First-principles data

| Compound | Symmetry | Functional | Remark | Result |
|---|---|---|---|---|
| orthorhombic TaMn2B4 | Immm | r²SCAN | - | formation enthalpy -0.60 eV atom⁻¹ |
| CsKNaCl3 | P21/m | r²SCAN+rVV10 | - | first-neighbor distance r(Na–Cl) 2.71 angstrom; first-neighbor distance r(K–Cl) 3.11 angstrom; first-neighbor distance r(Cs–Cl) 3.43 angstrom |
| tetragonal HfTi2Al2 | P4/mbm | r²SCAN | - | d ln μ/d ln V of the magnetic moment μ 2.40; K 113 GPa |
| TiTaPd | P4/nmm | r²SCAN | - | electric field gradient V_zz at Ti 0.27 ×10²¹ V/m²; (V_xx − V_yy)/V_zz at the Ti site 0.00; magnitude of C_Q(Ti) 1.62 MHz; highest Ti NQR frequency 0.346 MHz; electric field gradient V_zz at Ta -6.19 ×10²¹ V/m²; (V_xx − V_yy)/V_zz at the Ta site 0.00 |
| tetragonal Ti3FeIr2 | P4/mmm | r²SCAN | - | unsigned on-site spin magnetic moment (Fe, w/ SOC) 1.89 Bohr magnetons |
| cubic Ga4SnBi | F-43m | r²SCAN | - | real part of the dielectric constant at a wavelength of 633 nm -54; imaginary part of the dielectric constant at a wavelength of 633 nm 23 |
| Ca2NiIrO6 | P21/c | r²SCAN+U | - | average volume per atom 11.3 Å3/atom |
| monoclinic C14H18N2O5Zn | C2/c | HSE06 | - | calculated E_g (direct) 3.49 eV; bandgap calculated with spin–orbit coupling (SOC) 3.49 eV |
| monoclinic W4B3 | C2/m | r²SCAN | metallic, and in good metals electrons carry most of the heat | K/G 2.08; longitudinal speed of sound 5.86 km s⁻¹; v_t 3.17 km s⁻¹; average sound velocity 3.54 km s⁻¹; T_Debye 467 K; minimum lattice thermal conductivity κ_min 1.3 W m-1 K-1 |
| KBiCdCl6 | P-31c | r²SCAN+rVV10 | - | DOS effective mass m_d* of the conduction band 2.1 m0; 300 K effective density of conduction-band states N_C 7.4e+19 cm⁻³; energy distance from the lowest conduction band to the next 0.00 eV; effective mass of a hole (m*_h) 20 m0; valence band DOS mass 19 m0; hole effective density of states (Nv) at room temperature 2.1e+21 cm⁻³ |
| orthorhombic Cs(NH3)2NH2 | C2221 | r²SCAN+rVV10 | - | electric field gradient V_zz at Cs -8.22 ×10²¹ V/m²; (V_xx − V_yy)/V_zz at the Cs site 0.21; magnitude of C_Q(Cs) 0.682 MHz; highest Cs NQR frequency 0.145 MHz |
| tetragonal ZnIrTaO6 | P42nm | HSE06 | - | calculated E_g (direct) 1.57 eV |